crystal  symmetry  functional  result
trigonal KNaTeO₃  P3̄, #147  r²SCAN  valence-band hole effective mass within the ab plane 4.1 m_e; m_h* along c 1.4 m_e
triclinic C₅H₆N₂O₄  P1̄, #2  r2SCAN+rVV10  hole effective mass at 14° from the normal to the ac plane 18 m_e; hole mass along an axis tilted 38° from [101] 29 m_e
orthorhombic Zn₂(TeO₃)F₂  Pnma, #62  r²SCAN  b-axis hole effective mass 2.7 m_e; a-axis hole mass m_h,a 3.3 m_e; m_h* along c 24 m_e
tetragonal Na₄USe₅  I4/m, #87  r2SCAN+rVV10  valence-band hole effective mass within the ab plane 4.4 m_e; m_h* along c 3.8 m_e
trigonal TlInVBr₆  P3̄1c, #163  r2SCAN+U+rVV10  valence-band hole effective mass within the ab plane 16 m_e; m_h* along c 16 m_e
triclinic C₁₅H₁₇AgN₂O₂S  P1̄, #2  r2SCAN+rVV10  effective hole mass along a direction 4° from the a axis 2.2 m_e; hole effective mass m_h* at 9° from [001] 13 m_e; hole effective mass at 2° from the normal to the ac plane 31 m_e
HTT La₂NiO₄  -  r2SCAN+U  valence-band hole effective mass within the ab plane 0.67 m_e
monoclinic Cs₂Ca₃Br₈  C2/m, #12  r2SCAN+rVV10  b-axis hole effective mass 3.5 m_e; m_h* along c 9.2 m_e; m_h* (⊥ bc plane) 38 m_e
monoclinic Fr₃Rb₂Br₅  C2/m, #12  r2SCAN+rVV10  hole effective mass m_h* at 3° from [001] 5.8 m_e; b-axis hole effective mass 7.0 m_e; hole effective mass at 3° from the normal to the bc plane 9.6 m_e
monoclinic Cs₂Sc₂ZrSe₆  C2/m, #12  r2SCAN+rVV10  a-axis hole mass m_h,a 0.37 m_e; b-axis hole effective mass 0.39 m_e; effective mass of holes along c* 26 m_e
hexagonal YZn₃As₃  P6₃/mmc, #194  r²SCAN  valence-band hole effective mass within the ab plane 0.32 m_e; m_h* along c 0.73 m_e
NaFe3V3O12  P1  r2SCAN+U  a-axis hole mass m_h,a 12 m_e